Computed values

When monoclinic NiSe3O9 [Cc, No. 9] is calculated with r2SCAN+U shifted to the HSE06 gap, the onset of direct absorption at 1 per μm is 4.26 eV, the computed onset above band gap is 0.09 eV, the onset of direct absorption at 10 per μm is 4.41 eV, the direct absorption at 589 nm is 0.00 per μm and the efficiency of an ideal solar cell 0.5 μm thick by direct absorption is 0.0 %.
We ran r2SCAN+rVV10 shifted to the HSE06 gap on rhombohedral K2LiAsBr6 [R-3, No. 148] and found that its onset of direct absorption at 1 per μm is 3.56 eV, its computed onset above band gap is 0.27 eV, its onset of direct absorption at 10 per μm is 3.65 eV, its direct absorption at 589 nm is 0.00 per μm and its efficiency of an ideal solar cell 0.5 μm thick by direct absorption is 0.9 %.